First-principles data

Calculations on AgAu₄Cu₂ (Pbam) with r2SCAN meta-GGA yield a lattice parameter a of 5.357 Å, a unit cell dimension b of 10.34 Å and a c-axis length of 4.197 Å. Calculations on the (001) surface of Ti4VN4 (I4/m) (4.2 Å film) with GGA-PBEsol yield a calculated band-gap energy of 0.00 eV. Calculations on a (100) slab of MgPt₂SrTi (I-4m2) (4.3 Å thick layer) with r2SCAN+SOC yield an E_vac − E_F of 3.06 eV. Calculations on a Rh atom occupying a Nb lattice site in IrNb (P4/mmm) (x_Rh = 12.5%) with r2SCAN+SOC yield an electronic density of states near the Fermi level (within about 0.4 eV) of 0.757 states/eV per atom. Calculations on AlBGa₂N₈Sc₄ (P1) with GGA-PBEsol (remark: doubtful: the cell and its end members may not have kept one structure) yield a mixing enthalpy with respect to Cm Sc₂GaAlN₄ and Cm Sc₂GaBN₄ of 47.15 meV/atom. With HSE06 hybrid DFT, we obtain for a neutral interstitial H atom in AgAlIn₄Se₈ (P-42m) (28-atom supercell, referenced to the pure elements) (remark: doubtful: it includes the strain energy of another functional's geometry) a formation energy E_f of 1.35 eV. With r2SCAN meta-GGA, we obtain for the (010) surface of SrAg2InGa (Imm2) (4.5 Å film) an average nearest-neighbor distance of 2.779 Å, a film thickness measured between the outermost atomic centers of 2.813 Å and a minimum nearest-neighbour distance of 2.593 Å. Calculations on AlCaCu₂ (R-3m) with PET-OMat-S (machine-learned potential) yield a G_H of 32.21 GPa, a polycrystalline Young's modulus (Hill) of 81.19 GPa, a C11 of 149.4 GPa, a C12 of 49.21 GPa, a C13 of 17.13 GPa and a C33 of 78.71 GPa. Calculations on Ca4CuSe5 (Immm) with r2SCAN meta-GGA yield a formation energy of -1.76 eV per atom. Calculations on CdGa2HfO6 (P-3m1) with HSE06 hybrid DFT yield a calculated E_g (direct) of 2.765 eV. Calculations on CSnY₂ (R-3m) with GGA-PBEsol yield a C13 of 43.58 GPa, a C33 of 160.0 GPa, a C44 of 47.67 GPa, a VRH Poisson's ratio of 0.245, an aggregate compressional wave velocity V_P of 5.068 km/s and an isotropic aggregate V_S of 2.945 km/s. With r2SCAN+D3(BJ), we obtain for a (100) slab of Br₅Cs₂FRe (I4mm) (7.5 Å thick layer) (remark: not the ground state) a surface energy σ of 0.17 J/m². Calculations on an In atom occupying a Sn lattice site (next to 2 Ge and 2 Si) in GeSi₉Sn₂ (P1) (substitution level 1/4) with HSE06 hybrid DFT yield a calculated highest occupied to lowest unoccupied eigenvalue gap of 0.000 eV. Calculations on a neutral H vacancy (site 1 of 2) in CaH₄O₄P₂ (C2/c) (66-atom supercell) with vdW-DF-C09 yield a total spin magnetic moment of the cell of 1 Bohr magnetons and a maximum local spin moment of 0.492 Bohr magnetons. With r2SCAN meta-GGA, we obtain for a neutral Pt vacancy (site 1 of 3) in Ca₂GaPt₄Zn₃ (P-4m2) (30-atom supercell) an electronic density of states near the Fermi level (within about 0.4 eV) of 0.337 states/eV per atom. With PBEsol+DMFT, we obtain for a neutral Ge vacancy in CrCuGeS₄ (C2/m) (28-atom supercell) a maximum dynamically screened moment of a d shell in the paramagnetic state of 2.768 Bohr magnetons and a max. d-shell μ_inst of 3.086 Bohr magnetons. Calculations on a sheet of platinum diselenide (R-3m) (N = 2 layers) with HSEsol (remark: doubtful: this k-mesh is coarse for a metal) yield a CBM depth below vacuum of 4.42 eV. With r2SCAN meta-GGA, we obtain for a Ni atom occupying an Ir lattice site (next to 6 Ir, 4 Mg and 4 Zr) in Ir₃MgZr₂ (P4/mmm) (substitution level 1/12) an energy of substitution of 1.09 eV. Calculations on Co₂Fe₃Ga (C2/m) with MACE-MPA-0 (machine-learned potential) yield a formation energy of -0.08 eV per atom. With MEAM (force field), we obtain for NiPd₅ (P4/mmm) an average volume per atom of 14.2 Å^3/atom. With HISS+SOC, we obtain for a (010) film of Al₂Cu (t_film ≈ 8 Å, surface ∥ parent {110}_cubic) (remark: doubtful) an electronic density of states near the Fermi level (within about 0.2 eV) of 0.211 states/eV per atom. With r2SCAN+D3(BJ), we obtain for a Cl atom occupying an O lattice site in Bi₃OSe₃ (P6₃/m) (substitution level 1/4) (remark: doubtful) an energy of substitution of 1.12 eV. Calculations on a Sn atom occupying a Sb lattice site in CdO₆Sb₂ (P-31m) (substitution level 1/6) with vdW-DF (remark: doubtful: it includes the strain energy of another functional's geometry) yield an energy of substitution of 0.59 eV. With HSE06 hybrid DFT, we obtain for a Hg atom occupying a Zn lattice site in zinc cyanamide (I-42d) (substitution level 1/12) an energy of substitution of 2.45 eV. Calculations on a neutral Ge-on-Ga antisite in Ga₂GeO₈Sc₂ (C2/m) (26-atom supercell, referenced to the pure elements) with HSE06 hybrid DFT (remark: doubtful: it includes the strain energy of another functional's geometry) yield a formation energy E_f of 3.06 eV. With MACE-MPA-0 (machine-learned potential), we obtain for the (10-10) surface of ScCoGe (P-62m) (22.0 Å film) a surface energy σ of 1.82 J/m². Calculations on the (0001) surface of Ca3Mg4 (P63/m) (8.2 Å film) with r2SCAN meta-GGA yield an average nearest-neighbor distance of 3.332 Å, a film thickness measured between the outermost atomic centers of 5.700 Å and a minimum nearest-neighbour distance of 3.193 Å. With vdW-DF-cx, we obtain for a neutral Ba vacancy (site 3 of 3) in Ba₅LaO₆ (C2/m) (36-atom supercell, referenced to the pure elements) (remark: doubtful: it includes the strain energy of another functional's geometry) a formation energy E_f of 1.97 eV. With GGA-PBEsol, we obtain for CASN (P2₁) (remark: without LO-TO splitting) a highest Γ-point phonon frequency of 893 cm⁻¹. With PET-OMat-S (machine-learned potential), we obtain for a (110) slab of NiRh₃ (Pmmm) (4.3 Å thick layer) a surface energy σ of 1.96 J/m². Calculations on a (11-20) slab of CHf₂Se (R3m) (6.8 Å thick layer) with r2SCAN meta-GGA yield a surface energy σ of 2.15 J/m². Calculations on a (11-20) slab of AuC₂SbTi₄ (P-6m2) (4.7 Å thick layer) with HSE06 hybrid DFT yield an electronic density of states near the Fermi level (within about 0.2 eV) of 0.472 states/eV per atom.